{"formula": "amorphous In-Zn mixed oxide with a molar In-to-Zn ratio of 5:1", "case": "O atom (bonded to 4 In; 2.97 Å from the defect) at an O vacancy holding two H (charge 0; as two H on metals; the missing O was bonded to 3 In; nearest metals In at 1.8 Å, In at 2.2 Å, In at 2.3 Å, In at 3.1 Å and In at 3.3 Å)", "xc": "LAK on r2SCAN geometries", "remark": "such values missed their lab check; a learned potential made the glass; includes a lasting rearrangement of the glass", "oxygen-17 quadrupolar coupling C_Q [MHz]": -2.84}
{"formula": "amorphous InGaZnO4 of low density (5.24 g/cm³)", "case": "O atom (bonded to 2 In and 1 Zn; 3.13 Å from the defect) at an O vacancy with one H 4.2 Å away (charge -1; as H on metal; the missing O was bonded to 2 In and 1 Zn; the metals nearest to the vacant site are In at 1.6 Å, In at 1.8 Å, Zn at 2.2 Å, Zn at 2.6 Å and In at 3.4 Å)", "xc": "HSE06 on r2SCAN geometries", "remark": "such values missed their lab check; a learned potential made the glass; metals trap two of the electrons, and in HSE06 such forms are almost never as stable as charge +1", "oxygen-17 quadrupolar coupling C_Q [MHz]": 5.77}